In3AlP2As2 [P3m1], -1.5% uniaxial strain along [1-100]
functional: GFN1-xTB (tight binding)
ΔE vs. the undeformed cell: 1.023 meV/atom
uniaxial tensile stress (negative in compression): -0.843 GPa

tungsten(VI) oxide [#113], -1.5% biaxial strain in the (001) plane
functional: PBEsol
remark: doubtful: the cell's symmetry or starting geometry may have kept it from a lower structure
ΔE vs. the undeformed cell: 6.747 meV/atom
average in-plane stress (tensile positive): -3.261 GPa

MoInO$_{4}$F [#12], +3% uniaxial strain along [001]
functional: PBEsol
ΔE vs. the undeformed cell: 0.474 meV/atom
uniaxial tensile stress (negative in compression): 0.315 GPa

Rb2CaCl2I2 [I4/mmm], -1% biaxial strain in the (001) plane
functional: LDA
ΔE vs. the undeformed cell: 1.379 meV/atom
average in-plane stress (tensile positive): -0.647 GPa

chalcopyrite copper gallium disulfide [#122], +0.75% biaxial strain in the (001) plane
functional: MS-PBEl
ΔE vs. the undeformed cell: 0.365 meV/atom
average in-plane stress (tensile positive): 0.742 GPa

β-Ga2O3 [C2/m], -4.5% biaxial strain in the (001) plane
functional: PBEsol
ΔE vs. the undeformed cell: 40.03 meV/atom
average in-plane stress (tensile positive): -11.83 GPa

zinc-blende magnesium selenide [#216], +1.2% biaxial strain in the (001) plane
functional: WC
ΔE vs. the undeformed cell: 1.029 meV/atom
average in-plane stress (tensile positive): 0.500 GPa

ScRbO$_{2}$ [#194], -2% uniaxial strain along [1-100]
functional: PBEsol
ΔE vs. the undeformed cell: 3.612 meV/atom
uniaxial tensile stress (negative in compression): -4.050 GPa

BiSb$_{3}$O$_{8}$ [#5], +3% biaxial strain in the (001) plane, other dimensions held
functional: MS1
ΔE vs. the undeformed cell: 17.93 meV/atom
average in-plane stress (tensile positive): 7.090 GPa

ZnGaAsS [R3m], +2.25% biaxial strain in the (0001) plane, other dimensions held
functional: MACE-MPA-0 (machine-learned potential)
ΔE vs. the undeformed cell: 10.81 meV/atom
average in-plane stress (tensile positive): 3.292 GPa

TlLi$_{2}$AsI$_{6}$ [#148], +2% uniaxial strain along [0001]
functional: MACE-MPA-0 (machine-learned potential)
ΔE vs. the undeformed cell: 0.549 meV/atom
uniaxial tensile stress (negative in compression): 0.230 GPa

Ag$_{2}$MgSiSe$_{4}$ [#121], -3% uniaxial strain along [001]
functional: r²SCAN+SOC
ΔE vs. the undeformed cell: 2.214 meV/atom
uniaxial tensile stress (negative in compression): -0.904 GPa

InIrZrMg [#216], -1.5% uniaxial strain along [110]
functional: MS2
ΔE vs. the undeformed cell: 1.806 meV/atom
uniaxial tensile stress (negative in compression): -2.104 GPa

GaNb$_{5}$ [#10], +1.5% uniaxial strain along [100], other dimensions held
functional: MACE-MPA-0 (machine-learned potential)
ΔE vs. the undeformed cell: 2.711 meV/atom
uniaxial tensile stress (negative in compression): 3.242 GPa

rock-salt zinc(II) oxide [#225], -0.75% uniaxial strain along [001]
functional: r²SCAN
ΔE vs. the undeformed cell: 0.243 meV/atom
uniaxial tensile stress (negative in compression): -1.050 GPa

Na2CuAs [Cmcm], -2% uniaxial strain along [001]
functional: PBEsol
ΔE vs. the undeformed cell: 1.394 meV/atom
uniaxial tensile stress (negative in compression): -1.114 GPa

ZnBeGe$_{2}$As$_{4}$ [#82], +2.25% shear strain between [100] and [001]
functional: PBEsol
ΔE vs. the undeformed cell: 1.929 meV/atom
shear stress σ$_{s}$: 1.312 GPa

Sr2Mn2OTe2F2 [I4/mmm], -1.5% uniaxial strain along [110], other dimensions held
functional: CHGNet 0.3.0 (machine-learned potential)
ΔE vs. the undeformed cell: 1.228 meV/atom
uniaxial tensile stress (negative in compression): -1.234 GPa

Cr$_{4}$NbHf [#216], +3% biaxial strain in the (110) plane, other dimensions held
functional: MACE-MPA-0 (machine-learned potential)
ΔE vs. the undeformed cell: 36.28 meV/atom
average in-plane stress (tensile positive): 12.56 GPa

Rb2AuCuSe2 [C2/m], +2% uniaxial strain along [100], other dimensions held
functional: PBEsol
ΔE vs. the undeformed cell: 1.341 meV/atom
uniaxial tensile stress (negative in compression): 0.615 GPa

zinc-blende boron phosphide, -3% biaxial strain in the (110) plane, other dimensions held
functional: TM
ΔE vs. the undeformed cell: 31.95 meV/atom
average in-plane stress (tensile positive): -15.62 GPa

Li3NbO4 [I4/mmm], +1.5% biaxial strain in the (110) plane, other dimensions held
functional: r²SCAN
ΔE vs. the undeformed cell: 3.377 meV/atom
average in-plane stress (tensile positive): 3.933 GPa

Sr$_{2}$TeBr$_{2}$ [#166], +0.75% uniaxial strain along [0001]
functional: rVV10
ΔE vs. the undeformed cell: 0.110 meV/atom
uniaxial tensile stress (negative in compression): 0.127 GPa

RuIn3 [P42/mnm], +2% biaxial strain in the (110) plane
functional: PBEsol
ΔE vs. the undeformed cell: 9.412 meV/atom
average in-plane stress (tensile positive): 3.320 GPa